Computed values

crystal	symmetry	method	V/N [Å^3/atom]
Cu2ZnSiSe2Te2	C2	PBE0	24.0
Fe2CoNi	P4/mmm	PBEsol	10.8